Calculated properties

crystal; system; method; remark; result
CH3CH(CH3)OH* dissociation to CH3CH(CH3)O* and H* on the Ir(111) surface with 1.9 preadsorbed EtCp ligands per nm²; slab cell with a surface area of 1.61 nm²; rev-vdW-DF2; -; "transition-state O–H bond length for the bond being broken 1.43 Å; magnitude of the TS imaginary frequency with the slab atoms held fixed 934 cm⁻¹; q_ads(TS), net Bader charge -0.24 e; E_ZPE(TS) − E_ZPE(IS) -0.19 eV"
the reaction HCOOH* → HCOO* + H* on Ru(0001) precovered with 0.6 cymene per nm²; 1.59 nm² cell, cymene: p-cymene; rev-vdW-DF2; -; "transition-state O–H bond length for the bond being broken 1.40 Å; magnitude of the TS imaginary frequency with the slab atoms held fixed 967 cm⁻¹; q_ads(TS), net Bader charge -0.44 e; E_ZPE(TS) − E_ZPE(IS) -0.19 eV"
surface step H2O* + F* → HF* + OH* on the Al/Cu-terminated (001) surface of η2-CuAl, indexed with b < c < a; -; rev-vdW-DF2; -; "transition-state O–H bond length for the bond being broken 3.73 Å; transition-state H–F distance for the bond being formed 0.96 Å; magnitude of the TS imaginary frequency with the slab atoms held fixed 254 cm⁻¹; q_ads(TS), net Bader charge -0.99 e; E_ZPE(TS) − E_ZPE(IS) -0.10 eV"
CCOH(a) → CCO(a) + H(a) on RuAl(110)-Al/Ru; -; rev-vdW-DF2; -; "transition-state O–H bond length for the bond being broken 1.31 Å; magnitude of the TS imaginary frequency with the slab atoms held fixed 1527 cm⁻¹; q_ads(TS), net Bader charge -0.87 e; E_ZPE(TS) − E_ZPE(IS) -0.20 eV"
CH3OH* + I* → CH3O* + HI* on Mo(321) predosed to 5.4 I per nm²; slab cell with a surface area of 1.11 nm²; rev-vdW-DF2; -; "transition-state O–H bond length for the bond being broken 2.28 Å; transition-state H–I distance for the bond being formed 1.66 Å; magnitude of the TS imaginary frequency with the slab atoms held fixed 163 cm⁻¹; q_ads(TS), net Bader charge -0.56 e; E_ZPE(TS) − E_ZPE(IS) -0.14 eV"
reaction OH* → H* + O* on Si-terminated IrSi(011) (axes b < a < c) precovered with 15.3 Si per nm²; slab cell with a surface area of 1.57 nm²; rev-vdW-DF2; "the barrier may be too high, as the path starts above the reactants' lowest state; the surface itself rearranges; the layer is metastable"; "transition-state O–H bond length for the bond being broken 1.27 Å; magnitude of the TS imaginary frequency with the slab atoms held fixed 1108 cm⁻¹; q_ads(TS), net Bader charge -1.34 e; E_ZPE(TS) − E_ZPE(IS) -0.16 eV"